We ran r2SCAN+rVV10 on a gain peak (mostly the symmetric C-H stretch of CH2 bonded to two C; the higher in wavenumber of 2 such) in the infrared difference spectrum (after less before, reacting groups only, field normal to the surface, 20 cm-1 line width) of the step O-H* + Ir(EtCp)(cod) → O-Ir(cod)* + EtCpH (cod = 1,5-cyclooctadiene) on hydroxylated (101) face of α-cristobalite SiO$_{2}$ with 4.9 OH nm⁻² present as single silanols (1.6 nm² cell) (remark: such values missed their lab check in r2SCAN+rVV10; the product may have lower forms) and found that its harm. freq. is 3032 cm^-1.

When the band of the umbrella of CH3 bonded to N (mixed with the antisymmetric deformation of CH3 bonded to N; 6 modes per cell) at the reacting site after the step O-H* + Hf(NMe2)4 → O-Hf(NMe2)3* + HNMe2 on β-Si$_{3}$N$_{4}$(0001) covered with OH (6.0 nm⁻²) and NH (6.0 nm⁻²) (1.5 nm² cell) is calculated with rev-vdW-DF2 (remark: such values missed their lab check in r2SCAN+rVV10; the product may have lower forms), the intensity-weighted harmonic frequency ΣI_iω_i/ΣI_i is 1412 cm^-1.

We ran DFT (PBEsol) on the band of the symmetric C-H stretch of CH3 bonded to Si (3 modes per cell) at the reacting site before the step SiMe3* → SiMe2* + Me* (earlier: SiMe3(NMe2) dissociates at its bond to NMe2) on clean (111) surface of iridium (1.0 nm² cell) (remark: such values missed their lab check in r2SCAN+rVV10) and found that its intensity-weighted harmonic frequency ΣI_iω_i/ΣI_i is 2919 cm^-1.

We ran r2SCAN+rVV10 on the band of the rock of SiH3 bonded to Ge (mixed with the rock of SiH3 bonded to Si; 2 modes per cell) at the reacting site after the step Si2H6(g) → SiH3* + SiH3* (at two bonded surface atoms (bare Si and bare Ge)) on otherwise H-covered Si(110) (1.3 nm² cell) (remark: the product may have lower forms) and found that its intensity-weighted harmonic frequency ΣI_iω_i/ΣI_i is 513 cm^-1 and its harmonic freq. (deuterated, H → D) is 380 cm^-1.